DFT results

rhombohedral W₂CoAl₃ [R3̄m] / EAM (force field) (remark: doubtful: it relaxed to a cell whose proportions differ from the given one's by over 8%) / cell volume per atom 15 Å^3/atom